{"compound": "Li2HfS3", "space_group": "C2/m", "method": "harmonic phonons in HSE06 (as a correction to r2SCAN's)", "HSE06 rms displacement of Li along one axis at 298 K [Å]": 0.171, "lithium phonon band centre (HSE06 hybrid functional) [cm^-1]": 221}
{"compound": "Li5YS4", "space_group": "Immm", "method": "harmonic phonons in HSE06 (as a correction to r2SCAN's)", "HSE06 rms displacement of Li along one axis at 298 K [Å]": 0.139, "lithium phonon band centre (HSE06 hybrid functional) [cm^-1]": 308}